DFT results

rutile tin(IV) oxide, In–Nb defect pair (In_Sn–Nb_Sn), charge +1, spin 1/2, about Cs symmetry, nucleus: Nb with 6 O at 1.90 to 2.05 Å, part of the defect, 5.02 Å from the atom with the most spin by HSE06 (remark: transition-metal guests' couplings missed their lab check) → principal ⁹³Nb hyperfine value (smallest in size) 0.15 MHz, principal ⁹³Nb hyperfine value (middle in size) -0.24 MHz, principal ⁹³Nb hyperfine value (largest in size) -0.28 MHz, core-polarization part of the isotropic ⁹³Nb hyperfine coupling 0.01 MHz